rev-vdW-DF2 gives the band of the O-H stretch of weakly hydrogen-bonded OH bonded to Si (the lower in wavenumber of 2 such; one mode per cell) at the reacting site before the step O-H* + Hf(MeCp)2Me(OMe) → O-Hf(MeCp)Me(OMe)* + MeCpH on hydroxylated α-cristobalite SiO2(101) (single silanols, 4.9 OH/nm²) (cell area 1.6 nm²) (remark: such values missed their lab check in r2SCAN+rVV10) a harm. freq. of 3540 cm^-1.